DFT results

vanadium titanium molybdenum sulfide (V₂TiMoS₈) in Pmm2, no. 25, neutral vacancy on the S sublattice (v_S) (next to 2 Ti and 1 V), 24-atom cell; r²SCAN+D3(BJ); D(E) averaged from about 0.4 eV below to about 0.4 eV above EF: 0.371 states/eV per atom; spin polarisation of the electronic states near the Fermi level: -4.88 %; cell spin magnetic moment: 3.094 μ_B; largest single-site spin moment (m_max): 0.949 μ_B
Pt3S2Se2Te2 in P3m1, P substituting for S (site 2 of 2), 1 in 8; HSE06+D3(BJ); D(E) averaged from about 0.4 eV below to about 0.4 eV above EF: 0.146 states/eV per atom
Sr3In11 in C2/m; HSE06; D(E) averaged from about 0.4 eV below to about 0.4 eV above EF: 0.341 states/eV per atom
SrPt3Si2 in P6/mmm, Sn substituting for Si, 1 in 12; r²SCAN+rVV10+SOC; D(E) averaged from about 0.4 eV below to about 0.4 eV above EF: 0.450 states/eV per atom
Sc5Se4S in I4/m, neutral Sc-on-Se antisite, 30-atom cell; PBEsol; D(E) averaged from about 0.4 eV below to about 0.4 eV above EF: 0.632 states/eV per atom
AuAg6In2 in C2/m; HSE06; D(E) averaged from about 0.4 eV below to about 0.4 eV above EF: 0.246 states/eV per atom
TiPtNiZn intermetallic in I4̄m2, no. 119, substitutional Ta impurity at the Ti site (TaTi), 1 in 8; r²SCAN+SOC; D(E) averaged from about 0.4 eV below to about 0.4 eV above EF: 0.666 states/eV per atom
AuAgCuIn₃ intermetallic in C2/m, no. 12; vdW-DF-cx; D(E) averaged from about 0.4 eV below to about 0.4 eV above EF: 0.325 states/eV per atom
Pd₈TeS in P4̄, no. 81; PBEsol; D(E) averaged from about 0.4 eV below to about 0.4 eV above EF: 0.525 states/eV per atom; isotropic shear modulus μ (Hill approximation): 42.66 GPa; Hill Young's modulus EH: 118.0 GPa; maximum zone-centre vibrational frequency of the computational cell: 290.1 cm-1; enthalpy of mixing ΔH_mix from the P4̄21c end members Pd₄S and Pd₄Te: 2.312 meV/atom; Hill-averaged Poisson ratio: 0.382
platinum palladium germanide (Pt₂PdGe) in Fmmm, no. 69, neutral antisite Ge on the Pd sublattice (GePd), 32-atom cell; HSE06; D(E) averaged from about 0.4 eV below to about 0.4 eV above EF: 0.302 states/eV per atom
Ba₃Ca intermetallic in C2/m, no. 12, substitutional Hf impurity at the Ca site (HfCa), 1 in 8; PBEsol; D(E) averaged from about 0.4 eV below to about 0.4 eV above EF: 1.718 states/eV per atom
Ni₁₀Sn₃ intermetallic in P6₃/m, no. 176, substitutional Sb impurity at the Sn site (SbSn), 1 in 6; PBEsol; D(E) averaged from about 0.4 eV below to about 0.4 eV above EF: 1.153 states/eV per atom
Fe2Ni7 in P-62m; r2SCAN; D(E) averaged from about 0.4 eV below to about 0.4 eV above EF: 0.844 states/eV per atom; spin polarisation of the electronic states near the Fermi level: -65.57 %; largest single-site spin moment (m_max): 2.934 μ_B
Y2MnNi4P3 in P-4m2, neutral P vacancy (4-fold site), 40-atom cell; HSE06; D(E) averaged from about 0.4 eV below to about 0.4 eV above EF: 0.397 states/eV per atom; spin polarisation of the electronic states near the Fermi level: 1.49 %; cell spin magnetic moment: 17.36 μ_B; largest single-site spin moment (m_max): 4.081 μ_B
WAl₅ intermetallic in P6₃22, no. 182; optB88-vdW; D(E) averaged from about 0.4 eV below to about 0.4 eV above EF: 0.190 states/eV per atom
spinel VMg₂O₄, substitutional In impurity at the Mg site (In_Mg), 1 in 8; optB86b-vdW+U; D(E) averaged from about 0.4 eV below to about 0.4 eV above EF: 0.141 states/eV per atom; spin polarisation of the electronic states near the Fermi level: 99.96 %; cell spin magnetic moment: 5 μ_B; largest single-site spin moment (m_max): 1.442 μ_B